{"compound": "V4Mo3Al", "space_group": "Im-3m, no. 229", "method": "r2SCAN", "bulk modulus B [GPa]": 219}
{"compound": "Y3GaTe2", "space_group": "C2/m, no. 12", "method": "r2SCAN+rVV10", "bulk modulus B [GPa]": 60}
{"compound": "Mn7Sb10O18Cl8", "space_group": "P-1", "method": "r2SCAN+U+rVV10", "bulk modulus B [GPa]": 31}
{"compound": "LiIn5Te8", "space_group": "P-42m", "method": "r2SCAN+rVV10", "bulk modulus B [GPa]": 27}
{"compound": "Re2Al", "space_group": "I4/mmm", "method": "r2SCAN", "bulk modulus B [GPa]": 275}
{"compound": "AuIn31Te16Se32", "space_group": "Cm, no. 8", "method": "r2SCAN+rVV10", "bulk modulus B [GPa]": 18}
{"compound": "Zr5As2Te4", "space_group": "R-3m, no. 166", "method": "r2SCAN", "bulk modulus B [GPa]": 45}
{"compound": "LaRh2Zn4", "space_group": "P4_2/mnm, no. 136", "method": "r2SCAN", "bulk modulus B [GPa]": 112}
{"compound": "tetragonal potassium azide", "space_group": "I4/mcm, no. 140", "expt.": "bulk modulus 18.6 GPa", "method": "r2SCAN", "bulk modulus B [GPa]": 24}
{"compound": "DyPdCd2", "space_group": "Cmcm, no. 63", "method": "r2SCAN", "bulk modulus B [GPa]": 86}
{"compound": "Ba3NiO4", "space_group": "R-3", "method": "r2SCAN+U", "bulk modulus B [GPa]": 77}
{"compound": "YPd5P", "space_group": "P4/mmm, no. 123", "method": "r2SCAN", "bulk modulus B [GPa]": 154}
{"compound": "LuCoIn4Sn", "space_group": "P4/mmm, no. 123", "method": "r2SCAN+rVV10", "bulk modulus B [GPa]": 74}
{"compound": "Li2BaBi2", "space_group": "P4/nmm, no. 129", "method": "r2SCAN", "bulk modulus B [GPa]": 31}
{"compound": "Li2In", "space_group": "Cmcm, no. 63", "method": "r2SCAN", "bulk modulus B [GPa]": 30}
{"compound": "Mg3Ga2S6", "space_group": "R-3m", "method": "r2SCAN", "bulk modulus B [GPa]": 36}